| crystal | space group | case | theory | energy difference ΔE with respect to the unstrained lattice [meV atom⁻¹] | average in-plane stress (tensile positive) [GPa] |
|---|---|---|---|---|---|
| trigonal AlBNP | P3m1, No. 156 | (0001) biaxial strain, ε = +1.5% | DFT-r2SCAN | 6.944 | 6.471 |
| Li2AgBiBr6 | R3 | +3% biaxial strain in the (0001) plane | DFT (LDA) | 5.828 | 1.202 |